Computed values

formula & symmetry & system & functional & remark & result \\
\hline
wurtzite GaN with Zn on 37.5% of the cation sites and W on 12.5% of the cation sites & - & stress-free, one quasi-random Ga24Zn18W6N48 cell & r2SCAN+rVV10 & the same calculation in HSE06 missed its lab check & calculated band gap (counting any defect levels) 0.03 eV \\
2H-MoS$_{2}$ & - & nearest-neighbor H$_\text{i}$–Se$_\text{S}$ pair, 2H polytype, at the measured lattice, charge +1, C3v symmetry, local vibrational mode: the highest of 2, mainly a stretch of S-H & DFT-PBEsol & - & harmonic wavenumber 2279 cm-1 \\
polar o-Hf$_{0.5}$Zr$_{0.5}$O$_{2}$ co-doped on the cation sublattice with Si (6.25%) and Ce (6.25%) & - & fully relaxed, single Hf$_{14}$Zr$_{14}$Si$_{2}$Ce$_{2}$O$_{64}$ SQS & r2SCAN+rVV10 & - & volume per cation site 33.96 Å³; mean polar displacement of the anions from their fluorite sites 0.234 Å \\
rhombohedral Bi$_{2}$Te$_{3}$ & #166 & Si$_\text{Te}$, Wyckoff site 6c, coordinated by 3 Bi and 2 Te at an average distance of 3.36 Å, chemical potentials set to those of the pure elements & DFT-HSE06 & not checked against measurements & formation energy with Fermi level in mid gap 2.43 eV; most stable charge with Fermi level in mid gap -2 e; formation energy with Fermi level at valence band top (charge +4) 1.02 eV; formation energy with Fermi level at valence band top (charge 0) 2.43 eV; formation energy with Fermi level at valence band top (charge -2) 3.29 eV \\
perovskite BaTiO$_{3}$/BaSnO$_{3}$ (111) superlattice & - & alternating 2 and 2 cation layers, zero stress, space group R$\bar{3}$m, pseudocubic axes with a ≤ b ≤ c & DFT-PBEsol & the same calculation in r2SCAN+rVV10 missed its lab check & soft-mode frequency along a 37 cm-1; soft-mode frequency along b 37 cm-1; soft-mode frequency along c 37 cm-1; soft-mode share of the ionic permittivity along a 0.94; soft-mode share of the ionic permittivity along b 0.94; soft-mode share of the ionic permittivity along c 0.94 \\
perovskite CaTiO3 with 2 K for Ca and 2 Nb for Ti in 8 formula units & - & one quasi-random cell, stress-free, space group Cc & r2SCAN+rVV10 & not checked against measurements & share of O in the valence band edge 0.96; share of Ti in the conduction band edge 0.76; share of Nb in the conduction band edge 0.18 \\
the reaction Mo(PF3)5* → Mo(PF3)4* + PF3* on Mo/N-terminated β-Mo2N(001) & - & - & RPBE//rev-vdW-DF2 & the path may rise further; a lower path, on which other bonds change too, may exist; only an estimate, as no saddle converged & activation barrier from the adsorbed reactant 0.88 eV \\
tetragonal (P42/nmc) ZrO2 with Se on 3.12% of the anion sites & - & stress-free, Zr32O62Se2 cell & DFT (LDA) & not checked against measurements; the tetragonal cell is distorted, and is tetragonal only on average & shortest edge of the pseudocubic cell 5.089 Å; middle edge of the pseudocubic cell 5.103 Å; longest edge of the pseudocubic cell 5.204 Å \\
an extra H atom in amorphous W2C & - & in one cell, at the highest saddle of the easiest endless path, with nearby atoms W 1.76, W 1.78, W 2.08 Å away & DFT-r2SCAN & a learned potential made the glass & Bader charge of H -0.43 e; rough partial volume of H 3.8 Å³; largest displacement of a host atom (one of W) 0.35 Å \\
monoclinic ZrO$_{2}$ & #14 & Ru$_\text{Zr}$, charge -3, spin 1/2, about C1 symmetry, nucleus: Zr with 7 O at 1.98 to 2.30 Å, 3.65 Å from the atom with the most spin & r2SCAN on HSE06 geometries & hardly checked against measurements for such a metal; this charge is never the stable one; the isotropic part is numerically unsure by about 3 MHz; the isotropic part lacks core polarization; in a test radical the isotropic part was over 25% off the all-electron value & isotropic ⁹¹Zr hyperfine coupling a 2.57 MHz \\
solid Fe(C9H14P)(C5H5) (C9H14P has SMILES CC(C)(C)[PH+]=C1C=CC=C1) & - & crystal type: molecular, space group: P212121, formula units per primitive cell: 4 & rev-vdW-DF2 & this method missed its lab check on differences between like compounds & change in zero-point energy on sublimation -3.2 kJ/mol \\
diffusive transport of tungsten in the bulk of iridium & - & - & DFT-r2SCAN & this method missed its lab check & migration barrier of the pair of substitutional W and a vacancy on Ir sites 3.29 eV \\
atomic Cl adsorbed on Al/Cu-terminated θ-CuAl2(101) & - & - & detailed balance with unit sticking on rev-vdW-DF2 & this method missed its lab check on binding energies & log10 of the desorption rate constant in s⁻¹ (200 °C) -26.2; log10 of the desorption rate constant in s⁻¹ (300 °C) -19.2; log10 of the desorption rate constant in s⁻¹ (400 °C) -14.2 \\
InGaZnO$_{4}$ (indium gallium zinc oxide) & #10 & nearest-neighbor V$_\text{Ga}$–Hf$_\text{In}$ pair, ordered-cation cell, In site, coordination number 6 (O), d$_{avg}$ = 2.19 Å, M = 1 μB (q = +1), M = 2 μB (q = 0), metastable at q = +1 & DD-r2SCAN & may be a broken-symmetry spin state; one charge is never the lowest (negative U); the carrier changes its orbital on the way; from an extrapolated curve; such barriers missed their lab check, and real ones can be far lower & classical capture barrier from the configuration-coordinate curves (hole capture at charge 0) 0.00 eV \\
amorphous InGaO_x (In/Ga = 1/5) & - & O atom (of a hydroxyl; neighbours Ga at 1.87 Å (which has 4 O), In at 2.19 Å (5 O); H at 0.999 Å; 1.0 Å from the defect) at interstitial H (charge +1; as a hydroxyl; nearest metals Ga at 2.4 Å, In at 2.6 Å, Ga at 2.7 Å, Ga at 2.9 Å and Ga at 3.0 Å), spectral broadening 1 eV, measured ZnO peak used as the energy calibration standard & LAK with a full core hole on r2SCAN geometries & not checked against measurements; a learned potential made the glass & peak cross-section of the O K-edge absorption (the only peak) 1.62 Mb \\
MoP (molybdenum phosphide) & #187 & freestanding (11$\bar{2}$0) thin film (t = 0.65 nm), 4 atomic layers thick, top surface covered by an ordered chlorine overlayer at 5.6 atoms nm⁻² & PBEsol on rescaled r2SCAN geometries & functionals differ widely on its moments & density of states at the Fermi level (per atom of the conductor) 0.886 states/(eV atom) \\
Zn diffusion along the coincidence interface of Cu(111) with Al-terminated α-Al2O3(0001) & - & matched at 13:4 surface cells, rotated by 13.9°, Al2O3 strained by -4.2% and -4.2% & DFT-PBEsol & the same calculation in r2SCAN missed its lab check; an idealized interface; metastable, as the host can rebuild around the defect; the cell's two interfaces act on each other across the thin layer & migration barrier of the pair of substitutional Zn and a vacancy on Cu sites (along [-101]) 1.51 eV; migration barrier of the pair of substitutional Zn and a vacancy on Cu sites (along [1-21]) 1.51 eV; migration barrier of the Zn interstitial or interstitialcy (along [-101]) 0.94 eV; migration barrier of the Zn interstitial or interstitialcy (along [1-21]) 0.94 eV \\
antipolar orthorhombic (Pbca) HfO2 with Ca on 6.25% of the cation sites and compensating vacancies on 3.12% of the O sites & - & clamped to the polar phase's (001) plane at -2% biaxial strain, in its own lowest orientation, one quasi-random Hf30Ca2O62 cell & HSE06 on r2SCAN+rVV10 geometries & not checked against measurements & calculated band gap (counting any defect levels) 5.31 eV \\
regular silicon-silicon bond near the interface of SiO$_{2}$ with (001) silicon (structural model 3) & - & 1.6 Å into the Si from interface 1, total charge 0, reaction: Si-Si + H2S → Si-SH + H-Si & DFT-r2SCAN & one path at one site in one model; an end point may not be fully relaxed; more than one step, with one saddle converged; the products have a lower arrangement; not checked against measurements & reverse barrier 0.98 eV \\
reaction RuCp2(g) + 15/2 O3(g) → Ru(s) + 10 CO2(g) + 5/2 H2(g) + 5/2 H2O(g) & - & - & CCSD(T) with measured sublimation enthalpies & - & reaction enthalpy at 298 K -60.75 eV \\
amorphous InZnO_x (In/Zn = 1/2) & - & O atom (of a hydroxyl; neighbours Zn at 2.02 Å (which has 4 O), In at 2.15 Å (6 O), In at 2.26 Å (6 O); H at 1.003 Å; 1.0 Å from the defect) at interstitial H (charge +1; as a hydroxyl; nearest metals Zn at 2.2 Å, Zn at 2.5 Å, In at 2.6 Å, In at 2.6 Å and In at 2.8 Å), spectral broadening 1 eV, measured ZnO peak used as the energy calibration standard & r2SCAN with half a core hole & such values missed their lab check; a learned potential made the glass & onset of the O K-edge absorption (where the cross-section reaches 0.25 Mb) 533.39 eV; centroid of the O K-edge absorption (over 528 to 548 eV) 540.33 eV; peak energy of the O K-edge absorption (1st of 2 peaks) 534.8 eV; peak energy of the O K-edge absorption (2nd of 2 peaks) 541.2 eV \\
a-In–Ga–Zn–O with cation ratio In:Ga:Zn = 1:1:2 & - & Zn atom (bonded to 4 O at 1.92 to 2.05 Å), defect-free quenched configuration #8 & DFT-r2SCAN & such values missed their lab check; a learned potential made the glass & quadrupole coupling C_Q of ⁶⁷Zn -23.9 MHz; field-gradient asymmetry η 0.40 \\
wurtzite AlN & - & K$_\text{Al}$, spin state with total moment 0 μB for defect charge 0 and 1 μB for defect charge -1 & DD-r2SCAN & the spin is unsure; may be a broken-symmetry spin state & transition level above valence band (0/-1) 2.23 eV; transition level below conduction band (0/-1) 4.42 eV \\
an O vacancy near the interface of Si4O5N2 on Si(001) & - & 1.3 Å into the Si from interface 2, total charge +1, reaction: Si-H-Si → Si-Si + H on a nearby anion & HSE06 + transition-state theory with a kT/h prefactor & one path at one site in one model; the products have a lower arrangement; not checked against measurements & log10 of the zero-point-corrected reverse rate per second (at 125 °C) 4.0; log10 of the zero-point-corrected reverse rate per second (at 400 °C) 7.9 \\
amorphous GaZnO_x (Ga/Zn = 1/1) & - & Ga atom (with a share of the trapped electrons; neighbours O at 1.83, 1.87 and 1.92 Å; nearest metal Zn at 2.48 Å; 1.68 Å from the defect) at an O vacancy (charge 0; the missing O was bonded to 1 Ga and 2 Zn; nearest metals Zn at 1.4 Å, Ga at 1.7 Å, Zn at 1.9 Å, Ga at 3.1 Å and Ga at 3.4 Å) & r2SCAN ΔSCF & not checked against measurements; a learned potential made the glass & core-level Ga 2p binding-energy shift (relative to its element's mean in the defect-free film) -0.41 eV \\
c-In$_{2}$O$_{3}$ & - & O$_\text{i}$, charge -2, C3 symmetry, local vibrational mode: the 3rd highest of 3, 2-fold degenerate & DFT-r2SCAN & its lab check passed, but had no case like this; less sure, as it changed much in a smaller cell; may lie within the host's longitudinal optical band & isotope shift of the harmonic wavenumber (¹⁸O in place of ¹⁶O at the defect's O) -4.3 cm-1 \\
amorphous InGaO_x (In/Ga = 1/2) & - & Ga atom (bonded to 4 O; 3.71 Å from the defect) at interstitial H (charge -1; as H on metal; nearest metals In at 1.9 Å, In at 2.0 Å, Ga at 3.2 Å, Ga at 3.2 Å and In at 3.5 Å) & DFT-r2SCAN & not checked against measurements; a learned potential made the glass; usually not the lowest form at this charge; includes a lasting rearrangement of the glass; without the cell's charged background, about 0.2 eV higher per unit of positive charge; with the core hole its sign may differ & initial-state Ga 1s binding-energy shift (relative to its element's mean in the defect-free film) -0.04 eV; initial-state Ga 1s binding-energy shift (relative to the same atom without the defect) 0.02 eV \\
MoO$_{2}$Br$_{2}$ adsorbed on the H-precovered (7.3 nm⁻²), Si-terminated (112) surface of tetragonal MoSi$_{2}$ & - & lateral cell area: 1.24 nm² & optB88-vdW//rev-vdW-DF2 & the same calculation in rev-vdW-DF2 missed its lab check on clean surfaces; the surface itself rearranges; the layer rearranges into a higher form than its reference, and a lower one may exist; an adsorbed state may be short-lived & change in adsorption energy from the clean surface (positive if weaker) 0.18 eV \\
rutile SnO$_{2}$ & #136 & Cu$_\text{Sn}$, charge 0, spin 3/2, about C2v symmetry, nucleus: Sn with 6 O at 2.05 to 2.08 Å, 3.58 Å from the atom with the most spin, mean of 2 alike & DFT-HSE06 & the ground state is unsure & net spin on the atom (in its Voronoi cell) 0.001 electrons; net s spin on the atom (in its PAW sphere) -0.001 electrons; net p spin on the atom (in its PAW sphere) 0.001 electrons; net d spin on the atom (in its PAW sphere) 0.003 electrons; net f spin on the atom (in its PAW sphere) 0.001 electrons \\
scission of Ti(C$_{6}$H$_{6}$)$_{2}$* into Ti(C$_{6}$H$_{6}$)* and C$_{6}$H$_{6}$* on Si-terminated TiSi$_{2}$ (111) in the C54 structure, precovered with 13.2 H atoms per nm² & - & lateral cell area: 1.82 nm² & harmonic transition-state theory on r2SCAN+rVV10//rev-vdW-DF2 & the same calculation in rev-vdW-DF2 missed its lab check on clean surfaces' barriers; the surface itself rearranges; the layer rearranges into a lower form than its reference; the layer has a lower arrangement that the search missed; counts from the reactant's rearranged layer; the search may have missed a lower arrangement of the layer; may include a further rebuilding of the surface; DFT didn't follow the whole path; the saddle is mainly another motion than the bond's breaking; may be too fast, as any rise to the separated fragments isn't counted & log10 of the forward rate constant in s⁻¹ (200 °C) 3.8; log10 of the forward rate constant in s⁻¹ (300 °C) 5.2; log10 of the forward rate constant in s⁻¹ (400 °C) 6.1 \\
β-Si$_{3}$N$_{4}$(0001) with 6.0 × 10¹⁴ Si-H and 6.0 × 10¹⁴ NH cm⁻² & - & etch step (*N)2(*NH)SiH + HF(g) + NH3(g) → (*N)(*NH)SiHF + *NH + NH3(g) (HF breaking the Si-N back bond (to *N), with NH3 as the proton's relay), 1.50 nm² slab model & RPBE//r2SCAN+rVV10 & r2SCAN+rVV10 missed its lab check on barriers; a better way to the gas may need less & overall barrier (largest rise from any state to a later one, desorption included) 1.25 eV \\
amorphous InZnO_x (In/Zn = 1/5) & - & Zn atom (neighbours O at 1.83, 1.86 and 1.95 Å; nearest metal Zn at 2.95 Å; 2.75 Å from the defect) at interstitial H (charge +1; as a hydroxyl; nearest metals Zn at 2.2 Å, Zn at 2.3 Å, Zn at 2.5 Å, Zn at 2.8 Å and Zn at 2.9 Å) & DFT-r2SCAN & not checked against measurements; a learned potential made the glass; without the cell's charged background, about 0.2 eV higher per unit of positive charge; with the core hole its sign may differ & initial-state Zn 1s binding-energy shift (relative to its element's mean in the defect-free film) 1.14 eV; initial-state Zn 1s binding-energy shift (relative to the same atom without the defect) 0.99 eV \\